Calculated properties

| Compound | Symmetry | System | Functional | Remark | Surface energy [J/m²] |
|---|---|---|---|---|---|
| (01$\bar{1}$2)-oriented L11 NiCu surface | R$\bar{3}$m | - | r²SCAN | - | 1.9 |
| (1$\bar{1}$1)-oriented triclinic Ba$_{8}$Cu$_{8}$O$_{19}$ surface | P1 | - | r²SCAN | - | 0.7 |
| CaZnPb | P63/mmc | (0001) surface | r²SCAN | perhaps lowered by a distortion | 0.7 |
| Y7IrV8O32 | I-4 | (100) surface | r²SCAN | perhaps lowered by a distortion | 1.4 |
| ($\bar{1}$11)-oriented triclinic AgCd$_{15}$Be$_{8}$O$_{24}$ surface | P1 | - | r²SCAN | - | 0.9 |
| BaHfS3 | Pnma | (010) surface | r2SCAN+rVV10 | may be polar | 0.8 |
| delta-NiIn | Pm-3m | (110) surface, no spin | r²SCAN | - | 1.0 |
| (130)-oriented orthorhombic YCu$_{4}$Al surface | Cmmm | - | r²SCAN | - | 1.6 |
| (131)-oriented B33 HfPt surface | Cmcm | - | r2SCAN+rVV10 | - | 2.3 |
| (101)-oriented monoclinic Sc$_{3}$MoN$_{4}$ surface | C2/m | - | r²SCAN | - | 1.5 |
| (102)-oriented monoclinic Bi$_{2}$In$_{4}$Se$_{9}$ surface | P2$_{1}$/m | - | r2SCAN+rVV10 | - | 0.4 |
| HgMnTeO6 | P312 | (0001) surface | r2SCAN+U | - | 0.7 |